Simulation summary

* Mo_Sc substitutional defect at the Σ11 (113)/[1-10] symmetric tilt GB in L1₂ Al3Sc, 0.9 solute atoms per nm²: RPBE (remark: not checked against measurements) E_seg (best site, relative to the matching site in bulk Al3Sc, negative if bound) -0.75 eV